Computed values

RPBE on r²SCAN geometries run on IrSi [Pnma, no. 62], Ge-for-Ir substitution, Δμ_i ≤ 0 and vacancy E_f ≥ 0 as the only bounds on the rich limits, no limits from other compounds (remark: not checked against measurements) finished: solution energy (Ir-rich, Ge from bulk Ge) = 1.95 eV, solution energy (Si-rich, Ge from bulk Ge) = 0.62 eV